| formula | system | theory | QTAIM atomic charge of Te in the ground state [e] | shift in the QTAIM atomic charge of Te from its value in the defect-free crystal [e] |
|---|---|---|---|---|
| CdTe | substitutional fluorine impurity at the tellurium site complexed with a cadmium-site vacancy (F_Te–V_Cd), charge +1, atom: Te with 1 Te at 2.81 Å and 2 Cd at 2.87 to 2.91 Å, 2.2 Å from the defect | DFT (r2SCAN) | -0.29 | 0.31 |